CsAuS2 (space group Cmcm)
functional: r2SCAN
V/N: 38.2 Å³ per atom

Fe2Mn (space group Cmcm)
functional: PBEsol
crystal density: 9.217 g/cm3
mean nearest-neighbour distance: 2.413 Å
lattice constant a: 3.421 Å
b-axis length: 10.25 Å
unit-cell edge length c: 3.424 Å
average distance from the Mn site to its 12 nearest neighbors: 2.420 Å

CdCu2I4 (space group I-42m)
functional: PBEsol
remark: without LO-TO splitting
top zone-centre optical mode: 150 cm-1

Li2MgSnS4 (space group I-4)
functional: LDA
electron effective mass m*: 0.38 mₑ

Ti2PSe2 (space group R-3m)
functional: HLE17
DOS within ~0.2 eV of EF: 0.472 states/eV per atom

CoRh (space group Pnma)
functional: r2SCAN
net magnetization: 1.47 μB/atom

C4H7I2NS2 (space group Cc)
functional: PBEsol
remark: without LO-TO splitting
top zone-centre optical mode: 3056 cm-1

Pt7Ge4 (space group Imm2)
functional: MACE-MPA-0 (machine-learned potential)
remark: without LO-TO splitting
top zone-centre optical mode: 225 cm-1

Sn3Pb3STe5 (space group Cm), -1.6% biaxial strain in the (001) plane
functional: HSE06
V/N: 31.9 Å³ per atom

C28H24N2O4S4 (space group P-1), at 2 GPa
functional: HSE06+D3(BJ)
calculated band-gap energy: 1.59 eV

In2NSb (space group R3m), +1.5% shear strain between [0001] and [11-20]
functional: PET-OMat-S (machine-learned potential)
E_strain: 0.214 meV/atom
shear stress: 0.137 GPa

BaSrY2O5 (space group P-1), +1.5% biaxial strain in the (001) plane
functional: HSEsol
calculated lowest direct bandgap: 4.704 eV